fluorine-containing Σ = 13 (510)[001] symmetrical tilt boundary in body-centred cubic W, interstitial, 3.91 solute atoms per nm²; r²SCAN; nearest-neighbor F-W distance (shortest): 2.18 angstrom; fluorine solute charge by Bader partitioning: -0.83 e; normal expansion relative to the clean grain boundary: 0.41 angstrom